Simulation summary

H_i in a-In-Al-Zn-O (In:Al:Zn = 3:1:2), charge: 0, H–Zn bond: 1.75 Å, nearest O to H: 2.51 Å by DFT-r2SCAN (remark: a learned potential made the glass) → QTAIM charge of H -0.16 e
additional H atom in a-Ti<sub>42</sub>C<sub>17</sub>N<sub>41</sub>, in one cell, at the most stable site, with nearby atoms N 1.02, C 2.06, N 2.11 Å away by DFT-r2SCAN (remark: a learned potential made the glass) → Bader charge Q<sub>B</sub> of hydrogen 0.43 e, partial atomic volume Ω_H (rough estimate) -2.8 Å^3, largest single-atom displacement in the host matrix (species: Ti) 0.20 angstrom
single H trapped at an O vacancy in amorphous Sn–Zn–O with an Sn:Zn cation ratio of 1:1, q = 0, d(H–Sn) = 1.83, 2.25, 2.34 Å, shortest d(H–O) = 2.56 Å by DFT-r2SCAN (remark: a learned potential made the glass) → QTAIM charge of H -0.45 e